At the r2SCAN level, α-Zr₂O₉P₂ (101̄) (No. 12) shows a surface energy γ of 0.55 J m-2.
According to r2SCAN, CuCa₂Si₃ (No. 69) has an average volume per atom of 20.2 Å3/atom.